Simulation summary

PBEsol predicts that orthorhombic RhAsS (space group No. 31) has a bulk modulus K of 159 GPa.
MACE-MPA-0 (machine-learned potential) gives tetragonal Hf₆Ga₂B (space group No. 123) a bulk modulus K of 124 GPa.
PET-OMat-S (machine-learned potential) gives HfCoNiSi3 (space group R3m) a bulk modulus K of 149 GPa.
PBEsol predicts that hexagonal Mo₄AlGeC₂ (space group No. 187) has a bulk modulus K of 213 GPa.